| Crystal | Space group | Method | avg. distance from Na to its 13 NNs [angstrom] |
|---|---|---|---|
| Rb₂KNaAu₄Se₂S₂ | Imm2 | HSE06 hybrid DFT | 3.719 |